Computed values

Crystal & Space group & Method & Result \\
\hline
Na3PaV2Te6 & C2/m & r2SCAN+rVV10 & Pa atomic magnetic moment μ(Pa) 0.50 Bohr magnetons; V atomic magnetic moment μ(V) 2.55 Bohr magnetons \\
Mn$_2$Co$_2$NiPtAl$_2$ & P$\bar{4}$m2 & r2SCAN & Mn atomic magnetic moment μ(Mn) 3.45 Bohr magnetons; Ni atomic magnetic moment μ(Ni) 0.66 Bohr magnetons; Pt atomic magnetic moment μ(Pt) 0.22 Bohr magnetons; Al atomic magnetic moment μ(Al) -0.08 Bohr magnetons \\
Na3PbCe2S6 & C2/m & r2SCAN & Ce atomic magnetic moment μ(Ce) 0.56 Bohr magnetons \\
TiFeCo$_2$ & P4/mmm & r2SCAN & Ti atomic magnetic moment μ(Ti) -0.31 Bohr magnetons; Fe atomic magnetic moment μ(Fe) 3.13 Bohr magnetons; Co atomic magnetic moment μ(Co) 1.62 Bohr magnetons \\
La$_5$YMg$_6$ & Cmmm & r2SCAN & Y atomic magnetic moment μ(Y) -0.07 Bohr magnetons \\
CrCo$_2$Ni$_9$ & P4/mmm & r2SCAN & Cr atomic magnetic moment μ(Cr) 2.66 Bohr magnetons; Co atomic magnetic moment μ(Co) 2.07 Bohr magnetons \\
Fe$_5$Ni & Cmmm & r2SCAN & Ni atomic magnetic moment μ(Ni) 1.03 Bohr magnetons \\
FeTiIrO$_6$ & P$\bar{3}$1c & r2SCAN+U & Fe atomic magnetic moment μ(Fe) 3.97 Bohr magnetons; Ti atomic magnetic moment μ(Ti) 0.05 Bohr magnetons; Ir atomic magnetic moment μ(Ir) -0.67 Bohr magnetons; O atomic magnetic moment μ(O) -0.06 Bohr magnetons \\